Computed values

Within DFT (PBEsol), orthorhombic Bi5Hf4Sb3 in Fmm2, orthorhombic is found to have a formation enthalpy of -0.21 eV per atom.

hexagonal Zr5Ge3N in P63/mcm, hexagonal was studied in hybrid DFT (HSE06), where its formation enthalpy equals -1.19 eV per atom.

monoclinic AuCaBaO2Cl in P2/m, monoclinic was studied in hybrid DFT (HSE06), where its formation enthalpy equals -2.15 eV per atom.

Within DFT (r2SCAN), hexagonal Zn2Ag3La in P63/mmc, hexagonal is found to have a formation enthalpy of -0.21 eV per atom.

cubic Mo5Ti3 in Im-3m, cubic was studied in DFT (PBEsol), where its formation enthalpy equals -0.09 eV per atom.

orthorhombic ordered GdPd2Si0.5Ge1.5 in Amm2, orthorhombic was studied in DFT (PBEsol), where its formation enthalpy equals -0.90 eV per atom.

orthorhombic Ti5Ge in Cmmm, orthorhombic was studied in hybrid DFT (HSE06) (remark: doubtful: it includes the strain energy of another functional's geometry), where its formation enthalpy equals -0.27 eV per atom.

tetragonal Rb2TeBr4I2 in I4/m, tetragonal was studied in DFT (PBEsol), where its formation enthalpy equals -1.14 eV per atom.

Within DFT (LDA), a 2D form of monoclinic SnTiS3Se in Pm, monoclinic (1 layer) (remark: doubtful: it includes the strain energy of another functional's geometry) is found to have a formation enthalpy of -0.84 eV per atom.

Within DFT (r2SCAN), trigonal CrMgRbBr6 in P312, trigonal is found to have a formation enthalpy of -1.62 eV per atom.

monoclinic Mg3CaC6 in Pm, monoclinic was studied in DFT (PBEsol), where its formation enthalpy equals 0.12 eV per atom.

NaBaSr3Ta3O12 in R-3m was studied in r2SCAN+rVV10, where its formation enthalpy equals -3.21 eV per atom.